First-principles data

According to r²SCAN, Ga3AsTe3 in #160 (pressurized to 1.5 GPa) (remark: doubtful: it relaxed to a cell whose proportions differ from the given one's by over 8%) has a mean density of states in a window of roughly ±0.2 eV centred on EF of 0.076 states/eV per atom.